Calculated properties

r2SCAN+SOC run on Zr2AuAl2 (C2/m) finished: mean density of states in a window of roughly ±0.4 eV centred on E_F = 0.566 states/eV per atom
vdW-DF3-opt1 run on tetragonal intermetallic Ti₃CuPt₂ (P4/mmm, No. 123) finished: volume per atom = 14.7 Å^3/atom
HSE06 run on cubic intermetallic V₆PtGa (Pm3̄, No. 200) finished: mean density of states in a window of roughly ±0.4 eV centred on E_F = 0.697 states/eV per atom
PBEsol run on hexagonal SnSiO₄ (P6₃mc, No. 186) finished: m_e* = 0.48 m_e
PBEsol+SOC run on tetragonal lanthanum iron silicide (LaFeSi₃) (I4mm, No. 107), (100) surface, 4.1 Å thick layer finished: work function φ = 3.91 eV
PBEsol run on intermetallic Sr₂NiCu, slab model of the (101̄0) surface, thickness ≈ 7 Å, indices referred to the ordered cell (remark: doubtful) finished: mean density of states in a window of roughly ±0.2 eV centred on E_F = 0.784 states/eV per atom
PBEsol run on benitoite-type BaSi₄O₉, Br substituting for O (2-fold site), 1 in every 18 substituted (remark: doubtful: the cell isn't fully relaxed) finished: substitution energy E_sub = 6.92 eV
r²SCAN run on tetragonal hafnium nickel germanide (Hf₄NiGe) (I422, No. 97), (100) surface, 6.5 Å thick layer finished: mean nearest-neighbour distance = 2.642 Å, distance between the top and bottom atomic planes of the slab = 4.775 Å, minimum interatomic distance = 2.568 Å
PBEsol run on trigonal Hf₆BGe₂ (P31m, No. 157), neutral Hf vacancy (11-fold site), 27-atom simulation cell, with respect to the elemental phases finished: E_f = 3.68 eV
r²SCAN run on Li2O (Pnma), (010) surface, 7.7 Å film finished: calculated lowest direct bandgap = 3.080 eV
HSE06 run on AcScO3 (Imma), neutral O vacancy (4-fold site), 30-atom cell finished: calculated largest energy gap near the Fermi level = 3.270 eV, calculated occupied-unoccupied gap = 1.986 eV
PBEsol run on cubic intermetallic VAl₁₂ (Im3̄, No. 204) finished: mean density of states in a window of roughly ±0.4 eV centred on E_F = 0.542 states/eV per atom
r2SCAN+D3(BJ)-ATM run on ramsdellite-type titanium(IV) oxide, Se substituting for O (site 1 of 2), 1 in every 16 substituted finished: substitution energy E_sub = 4.96 eV
vdW-DF3-opt1 run on hexagonal intermetallic Zr₂V₃Pt (P6₃/mmc, No. 194) (remark: doubtful: it includes the strain energy of another functional's geometry) finished: E_form = -0.43 eV atom⁻¹
HSE06 run on trigonal caesium hexachloroplumbate(IV) (Cs₂PbCl₆) (P3̄m1, No. 164), (101̄0) surface, 12.6 Å thick layer finished: calculated VBM–CBM gap = 2.88 eV
rev-vdW-DF2 run on orthorhombic calcium magnesium sulfide (CaMgS₂) (Cmcm, No. 63), (001) surface, 13.7 Å thick layer finished: ionization potential (IP) = 5.38 eV